With PET-OMat-S (machine-learned potential), we obtain for the (001) triclinic Cu7GaAl4 surface in P-1 (12.6 Å slab) a surface energy γ of 0.98 J/m^2. With DFT-PBEsol, we obtain for lanthanum substituting for yttrium (La_Y) in monoclinic Y2ScAlO6 in P21/c (substitution level 1/8) an energy of substitution of 0.44 eV.